* MoCl5* on H-precovered Mo(110), 10.7 H nm⁻², A = 1.12 nm²: rev-vdW-DF2 (remark: the layer rearranges into a higher form than its reference, and a lower one may exist; an adsorbed state may be short-lived; it may split as it lands; a ligand has nearly left the adsorbed molecule) shortest bond from adsorbate Mo to surface Mo 2.56 Å, shortest bond from adsorbate Cl to surface Mo 2.52 Å, longest Mo-Cl bond length within the adsorbate 2.90 Å
* atomic Mo adsorbed on Si-terminated hexagonal MoSi2(10-11): rev-vdW-DF2 shortest bond from adsorbate Mo to surface Mo 2.38 Å, shortest bond from adsorbate Mo to surface Si 2.50 Å
* Mo(N(CH3)2)2N adsorbed on Mo/N-terminated β-Mo2N(001): rev-vdW-DF2 shortest bond from adsorbate Mo to surface Mo 2.72 Å, shortest bond from adsorbate N to surface Mo 2.04 Å, longest Mo-N bond length within the adsorbate 2.13 Å, longest C-N bond length within the adsorbate 1.48 Å